PET-OMAD-S (machine-learned potential) run on orthorhombic Mg2CdHgS2Se2 (space group Pmm2) finished: mean atomic volume = 25.4 Å^3/atom
SevenNet-0 (machine-learned potential) run on tetragonal BaMgIn3 (space group I-4m2), -0.5% biaxial strain in the (001) plane finished: mean atomic volume = 30.5 Å^3/atom
TM run on cubic MgYAu2 (space group Fm-3m) finished: mean atomic volume = 20.1 Å^3/atom
MACE-MPA-0 (machine-learned potential) run on CaNiIn2 (space group Cmcm) finished: mean atomic volume = 21.9 Å^3/atom
rVV10 run on trigonal Re2SSe3 (space group P-3m1) finished: mean atomic volume = 20.1 Å^3/atom
DFT-HSE06 run on cubic TiNiCuAl (space group F-43m), -1% biaxial strain in the (001) plane finished: mean atomic volume = 12.9 Å^3/atom
DFT-PBEsol run on MgZn4O5 (space group C2/m) finished: mean atomic volume = 9.6 Å^3/atom
vdW-DF2 run on rhombohedral Li2LuO6I (space group R-3), at 8 GPa finished: mean atomic volume = 11.8 Å^3/atom
DFT-r2SCAN run on Ni3Cu (space group I4/mmm) finished: mean atomic volume = 10.7 Å^3/atom
DFT (LDA) run on tetragonal Ag2CuSiS4 (space group I-4) finished: mean atomic volume = 18.9 Å^3/atom
DFT-PBEsol run on monoclinic Hg3Zn3S4Te2 (space group Cm) finished: mean atomic volume = 25.0 Å^3/atom
DFT-r2SCAN run on tetragonal Ag3CuAl4 (space group P4/mmm) finished: mean atomic volume = 15.7 Å^3/atom